film of ruthenium(0001) on zinc oxide (112̄0) by r2SCAN+rVV10 with HSE06 band edges => electron barrier height 0.26 eV; vs measured: Ru on ZnO: Schottky barrier for electrons = 0.76 eV (film)
P4/mmm MnPd(110) on Pnma MoO3(100) by r2SCAN+rVV10 (remark: this method failed a lab check: work of separation) => work of separation 1.57 J/m2
Pd(001) on NaTaO3(001) (orthorhombic perovskite structure) by r2SCAN+rVV10 => metal–substrate distance 1.93 Å
junction between In₀.₁₈₇₅Al₀.₀₆₂₅Ga₀.₇₅Sb and gallium antimonide on a (001) GaSb substrate by HSE06+SOC => conduction band offset E_c(GaSb) − E_c(In₀.₁₈₇₅Al₀.₀₆₂₅Ga₀.₇₅Sb) 0.036 eV, valence band offset E_v(In₀.₁₈₇₅Al₀.₀₆₂₅Ga₀.₇₅Sb) − E_v(GaSb) 0.039 eV, calculated band gap of In₀.₁₈₇₅Al₀.₀₆₂₅Ga₀.₇₅Sb 0.514 eV, calculated band gap of GaSb 0.589 eV
sodium antimonide (0001) on top of rhombohedral indium monoselenide (0001) by r2SCAN+rVV10 with HSE06 band edges => valence band offset E_v(Na₃Sb) − E_v(InSe) 1.49 eV, conduction band offset E_c(Na₃Sb) − E_c(InSe) 1.25 eV
vanadium(110) contact to zinc silicate (112̄0) by r2SCAN+rVV10 with HSE06 band edges (remark: this method failed a lab check: a barrier's change between two metals on one substrate) => electron barrier height 1.52 eV, hole barrier height 3.33 eV
RhIn on Ge(110) by r2SCAN with HSE06 band edges (remark: this method failed its lab check) => electron barrier height 0.59 eV, hole barrier height 0.06 eV
indium monosulfide (010) on top of tin selenide (111) (Cmcm) by r2SCAN+rVV10 with HSE06 band edges => valence band offset E_v(InS) − E_v(SnSe) -0.90 eV, conduction band offset E_c(InS) − E_c(SnSe) 0.50 eV
interstitial Cl at the In₀.₅Ga₀.₅As/InP(001) interface, 1.43·10¹⁴ at./cm² by HSE06 (remark: a nearly equal site gives another shift) => interface segregation energy with respect to a bulk-like site in In₀.₅Ga₀.₅As 0.16 eV, band offset shift (In₀.₅Ga₀.₅As − InP) -0.10 eV
VNi₃(112) contact to ScAlCO(101̄1) by r2SCAN+rVV10 with HSE06 band edges (remark: this method failed a lab check: a barrier's change between two metals on one substrate) => electron barrier height 0.64 eV, hole barrier height 0.52 eV
ScAlN₂(010) [wurtzite (10-10)] on top of calcium oxide (100) by r2SCAN+rVV10 with HSE06 band edges => valence band offset E_v(ScAlN₂) − E_v(CaO) 1.44 eV, conduction band offset E_c(ScAlN₂) − E_c(CaO) 0.34 eV
film of calcium(111) on bixbyite-type indium oxide (110) by r2SCAN+rVV10 (remark: the interface didn't stay intact) => metal–substrate distance -1.10 Å
copper indium diselenide (101) on top of copper aluminum diselenide (101), fit 3 by r2SCAN+rVV10 with HSE06 band edges (remark: this method missed its lab check) => valence band offset E_v(CuInSe₂) − E_v(CuAlSe₂) 0.20 eV, conduction band offset E_c(CuInSe₂) − E_c(CuAlSe₂) -1.36 eV
hafnium disulfide (0001) on top of lead sulfide (111) by r2SCAN+rVV10 with HSE06 band edges => valence band offset E_v(HfS₂) − E_v(PbS) -1.75 eV
silver on top of SiGe(110) by r2SCAN with HSE06 band edges => electron barrier height 0.77 eV, hole barrier height 0.27 eV
film of crystalline Ti₃ZrN₄ on a-HfSiO₄, with 4.5 O/nm² at the interface by r2SCAN with HSE06 band edges (remark: a learned potential made the glass; doubtful) => hole barrier height 3.791 eV